| formula | space group | case | theory | result |
|---|---|---|---|---|
| BiTaO4 | P-1 | (01-1) surface, ending in O over O and TaO, from the bulk band edges | HSE06 | electron affinity χ 3.29 eV |
| Cu2CdGeTe2Se2 | I-42m | random alloy | HSE06 | calculated band-gap energy 0.74 eV |